Computed values

* AlIn2ScN4 (#10): HSE06 calculated E_gap 2.1 eV
* CdPbSSe(11-20) surface (#160), 8.3 Å film: HSE06@PBE calculated E_gap 2.1 eV
* dicobalt boride(101) surface (#140), 8.1 Å film: PBE calculated E_gap 0.0 eV; vs lab value: bulk Co2B (I4/mcm): band gap 0 eV (a metal, no gap)
* Hg7SeSTe5 (Cm): LDA calculated E_gap 0.0 eV